Simulation summary

- Co<sub>2</sub>CuPtNi<sub>2</sub>Si<sub>6</sub> in Pc, monoclinic, 2 + 2 superlattice: r2SCAN mean Pt–neighbor distance (10 nearest neighbors) 2.593 Å, mean Cu–neighbor distance (10 nearest neighbors) 2.567 Å